Simulation summary

[HSE06] Fe1 Li3 Na2 O4 (Pnnm): magnitude of the largest Fe magnetic moment within atomic spheres = 3.74 Bohr magnetons, magnitude of the largest O magnetic moment within atomic spheres = 0.20 Bohr magnetons